With ωB97M-V//ωB97X-D3(BJ), we obtain for the gas-phase ion-pair formation e⁻ + SnH2(NCMe) → SnH2⁻ + MeCN⁺ + e⁻ (NCMe: acetonitrile) (remark: not checked against measurements) a 0 K thermochemical threshold energy of 11.31 eV.
With r2SCAN-D4/SMD//B3LYP-D4, we obtain for Si-O hydrolysis of SiF₃-OSi(NH₂)₃ (SiON cluster model) by H2O(l) (in neat water with 3 additional explicit waters, associative route) (remark: this method missed its lab check) a ΔG_RC relative to isolated reactants (T = 25 °C) of 14.6 kJ/mol, an activation free energy from the separated reactants to the first transition state (Si–O bond formation) at 25 °C of 16.5 kJ/mol, a free-energy difference at 25 °C (first intermediate, an adduct, minus separated reactants) of -1.8 kJ/mol, a ΔG(TS2, 2 H transfers) vs. separated reactants at 25 °C of -3.9 kJ/mol, a Gibbs free energy of the second intermediate (adduct) relative to the separated reactants at 25 °C of -36.5 kJ/mol and a Gibbs free energy change at 25 °C from the isolated reactants to the third transition state (transfer of hydrogen) of 12.6 kJ/mol.
Calculations on a surface N atom (bonded to 2 H and Si, and to Ru of the adsorbate; donating an H bond to N; 0.1 Å above the adsorbate-free surface's top heavy atom) beside the adsorbed product of the step Ru(dmbd)(CO)3 → Ru(dmbd)(CO)2* + CO (dmbd = 2,3-dimethylbutadiene) on β-Si₃N₄(0001) (6.0 NH₂/nm², 6.0 NH/nm²) (0.67 nm⁻² coverage) with r2SCAN on r2SCAN+rVV10 geometries (remark: the product may have lower forms) yield a Bader charge on N in the ground state of -1.54 e and a QTAIM charge of N in the presence of the core hole, including the hole's charge of -1.42 e.
Calculations on a free-standing (110) slab of tetragonal (P42/nmc) Hf₀.₅Zr₀.₅O₂ with 6 cation layers (indexed on a 3.6 × 3.6 × 5.2 Å cell, Hf and Zr in alternate planes, 1×2 cell, bare, held to its symmetry) with r2SCAN+rVV10 (remark: not checked against measurements; keeps its phase only while its symmetry is held) yield a distance between cation planes 1 and 2, counting inward from the surface (average of top and bottom faces) of 2.449 Å, a distance between cation planes 2 and 3, counting inward from the surface (average of top and bottom faces) of 2.591 Å and a distance between cation planes 3 and 4, counting inward from the surface (average of top and bottom faces) of 2.526 Å.